We ran ωB97M-V/SMD//B3LYP-D4 on the aqueous cleavage of the Si-O bond of SiF3-OSO2OH (a cluster model of SiO2 in sulfuric acid) by F⁻ (3 additional explicit water molecules, 1 M etchant, associative mechanism) (remark: this method missed its lab check) and found that its fourth transition-state free energy with respect to infinitely separated reactants (silicon–oxygen bond cleavage, 25 °C) is -108.8 kJ/mol and its relative free energy of the product complex (PC) at 25 °C, with the sum of the isolated reactants set to zero is -143.5 kJ/mol. We ran GGA-PBEsol on perovskite SrTiO3 with 1 Zn for Ti and 2 Nb for Ti in 4 formula units (lowest arrangement found, stress-free, space group P1, pseudocubic axes a ≤ b ≤ c) (remark: not checked against measurements) and found that its unit cell parameter a is 3.955 angstrom, its b-axis length is 3.968 angstrom, its c lattice parameter is 3.978 angstrom, its cell volume divided by the number of formula units is 62.41 Å3, its average bond angle at anions shared by neighboring octahedra is 163.1 degrees and its max. cell-angle deviation from 90° is 0.1 degrees. When a C atom (bonded to 3 H and N; C-N 1.45 Å; one of 2 alike) of intact adsorbed SiMe2(NMe2)2 on Ru(0001) surface with a 1/4 ML p(2×2) oxygen adlayer in hcp hollow sites (coverage = 0.99/nm2) is calculated with PBEsol ΔSCF on r2SCAN+rVV10 geometries (remark: its lab check passed, but had no case like this; the hole is probably overscreened in this small cell), the C 1s core-level binding energy relative to EF (calibrated against one experimental peak) is 285.57 eV. We ran B3LYP-D4/C-PCM on the second intermediate in the aqueous cleavage of the Al-O bond of Al(OH)2(H2O)-OSi(OH)3 (a cluster model of a silicate of Al) by NH2OH (by its O) (3 further explicit waters, etchant at 1 mol/L, a path on which the metal first binds the new group; at this point: with the bond whole and a new group other than water on the metal) and found that its Al(central)–O(leaving) bond length is 2.040 angstrom. We ran r²SCAN on an In atom (bonded to 7 O at 2.03 to 2.64 Å) in amorphous In-Ga-O with In:Ga = 3:1 (quenched structure 2, no defects) (remark: such values missed their lab check, which had only other elements; a learned potential made the glass) and found that its indium-115 quadrupolar coupling C_Q is -296 MHz and its quadrupole asymmetry parameter η is 0.58. When Cl on C's site next to P on C's site in 4H-SiC (P63mc) (4H polytype, charge -1, C1 symmetry, local vibrational mode: the highest of 2, in a phonon gap) is calculated with RPBE at r2SCAN's lattice (remark: its lab check passed, but had no case like this), the harm. freq. is 651 cm-1. When an O atom (bonded to 1 In, 1 Ga and 1 Zn; 3.07 Å from the defect) at an O vacancy holding one H (charge -1; as H on metal; the missing O was bonded to 1 In and 2 Ga; nearest metals Ga at 1.5 Å, Ga at 1.7 Å, In at 2.7 Å, Zn at 3.1 Å and In at 3.5 Å) in amorphous In-Ga-Zn oxide (In:Ga:Zn = 1:3:2) is calculated with r²SCAN (remark: such values missed their lab check; a learned potential made the glass; metals trap two of the electrons, and in HSE06 such forms are almost never as stable as charge +1), the ¹⁷O quadrupole coupling constant (C_Q) is 5.22 MHz and the quadrupole asymmetry parameter η is 0.21. When the Rh(111)/wz-AlN(0001)/Rh(111) heterostructure under short-circuit conditions (8 cation planes thick, fcc Rh strained to fit the film, abrupt single-domain model, at the interface that the polarization points toward) is calculated with r2SCAN+rVV10 (remark: not checked against measurements), the interplanar distance from the film's interfacial cation layer to the nearest electrode plane is 2.37 angstrom, the interface-plane rumpling on the electrode side is 0.09 angstrom, the net Bader charge on the half of the electrode adjacent to the interface is -6.13 e/nm², the ⟨q_Bader⟩ of the film's outermost N atoms is -2.36 e and the maximum N–cation rumpling at the film's termination (positive for N outward) is -0.61 angstrom. When F in place of one Al atom 4.7 Å below the Al(111) surface (F relaxes off the site) is calculated with RPBE on rescaled rev-vdW-DF2 geometries (remark: the same calculation in rev-vdW-DF2 missed its lab check on pure metals), the formation energy of substitutional F on the Al site relative to HF(g) − 1/2 H₂(g) and Al(s) is 0.57 eV. We ran LAK on Nb₅Pt₃O (P6₃/mcm, #193) (r2SCAN-relaxed structure) and found that its ρ₀λ product along a (constant mean free path approximation) is 24.7 ×10⁻¹⁶ Ω m², its ρ₀λ product along c (constant mean free path approximation) is 12.5 ×10⁻¹⁶ Ω m² and its resistivity scaling figure of merit ρλ (constant-λ approximation, from orientation-averaged σ) is 18.7 ×10⁻¹⁶ Ω m². When an O vacancy near the o-Hf₀.₅Zr₀.₅O₂(100)/a-SiO₂ interface (1.8 Å into the amorphous SiO2 from interface 1, total charge 0, reaction: Si-Si + a free H atom → Si• + H-Si, or a bridge of H) is calculated with r2SCAN+rVV10 (remark: one path at one site in one model; an end point may not be fully relaxed; may include a change elsewhere in the stack; more than one step, with one saddle converged; the path dips below its end; not checked against measurements), the reverse activation energy is 0.45 eV. When wurtzite Al0.83Sc0.17N with Y on 16.7% of the cation sites (stress-free, one quasi-random Al32Sc8Y8N48 cell, single domain) is calculated with LDA (remark: not checked against measurements), the piezoelectric coefficient e33 is 2.49 C m⁻², the piezoelectric coefficient e31 is -0.79 C m⁻², the piezoelectric coefficient e15 is -0.37 C m⁻² and the e31,f is -2.36 C m⁻².